Calculated properties

crystal  space group  method  remark  result
CsSrTlI6  P312, no. 149  TASK  doubtful  harmonic average of the effective mass of holes over crystal directions 2.681 m₀
LiTiRuP  F-43m  optPBE-vdW  -  harmonic average of the effective mass of holes over crystal directions 0.812 m₀; Hill-averaged shear modulus GH 68.56 GPa; Hill-averaged Young's modulus 179.7 GPa; elastic stiffness coefficient c11 209.3 GPa; elastic stiffness coefficient c12 132.7 GPa
Pb6CdTe7  I4/mmm, no. 139  r²SCAN-L  -  harmonic average of the effective mass of holes over crystal directions 0.269 m₀
LiTaO2  P6_3/mmc, no. 194  TASK  -  harmonic average of the effective mass of holes over crystal directions 0.660 m₀
BaSbO3  R-3  r²SCAN  -  harmonic average of the effective mass of holes over crystal directions 0.629 m₀
Cd2Pb2ZnSe5  R3m  optB86b-vdW  -  harmonic average of the effective mass of holes over crystal directions 0.377 m₀
Pb4CdSnTe6  P-3m1  GGA-PBEsol  -  harmonic average of the effective mass of holes over crystal directions 0.146 m₀; Hill-averaged shear modulus GH 21.09 GPa; Hill-averaged Young's modulus 55.03 GPa; elastic stiffness coefficient c11 73.50 GPa; elastic stiffness coefficient c12 30.58 GPa
Hg2Zn3S5  R3m, no. 160  mBJ  -  harmonic average of the effective mass of holes over crystal directions 0.622 m₀
Sc2InAl2N5  R3m, no. 160  r²SCAN  -  harmonic average of the effective mass of holes over crystal directions 0.649 m₀
GaAl3B2P6  P3m1, no. 156  r²SCAN  -  harmonic average of the effective mass of holes over crystal directions 0.371 m₀
Ba4PCl5  Immm  r²SCAN  doubtful  harmonic average of the effective mass of holes over crystal directions 2.788 m₀
RbCsI2S6  Pm  TASK  doubtful  harmonic average of the effective mass of holes over crystal directions 1.656 m₀